Q: What does transition-state theory on HSE06-D3(BJ)//r2SCAN+rVV10 give for the reaction C2H3O2* + NH3 → AcOH + NH2* at a full inhibitor layer of acetic acid (bound by AcOH + OH* → C2H3O2* + H2O; 3.4 per nm²) on a-SiO2 (4.1 OH/nm²) (A = 1.45 nm², P = 10 Pa) (remark: r2SCAN+rVV10 missed its lab check on layers' densities and losses; a higher saddle may lie on the way; one patch of a glass that a learned potential made; the loss may only thin the layer; the slab has a lower form)?
A: The log10(r_net / s⁻¹) per site at 150 °C, competing reactions neglected is -4.0, the log10(r_net / s⁻¹) per site at 250 °C, competing reactions neglected is -3.2, the log10(r_net / s⁻¹) per site at 350 °C, competing reactions neglected is -2.7 and the log10(r_net / s⁻¹) per site at 450 °C, competing reactions neglected is -2.3.

Task: estimate the transition-state theory on rev-vdW-DF2//r2SCAN+rVV10 result for the reaction N-H* + HfCl4 → N-HfCl3* + HCl at a full inhibitor layer of HCOOH (bound by HCOOH + NH2* → CHO2* + NH3; 4.3 per nm²), less one molecule per cell, on a-Si3N4 surface bearing 4.3 NH2 groups and 4.3 NH groups per nm² (A = 1.16 nm², P = 10 Pa) (remark: not checked against measurements; its edge-sharing tetrahedra may be unusually reactive; one patch of a glass that a learned potential made; the slab has a lower form; with estimated vibrations).
Answer: log10(r_net / s⁻¹) per site at 150 °C, competing reactions neglected -5.1, log10(r_net / s⁻¹) per site at 250 °C, competing reactions neglected -2.4 and log10(r_net / s⁻¹) per site at 350 °C, competing reactions neglected -2.0